Calculated properties

Crystal, Space group, Case, Method, Lowest optical phonon frequency at Γ (imaginary shown as negative) [1/cm]
SrBi2S6, P-31m, +2% uniaxial strain along [1-100], SevenNet-l3i5 (machine-learned potential), 49.64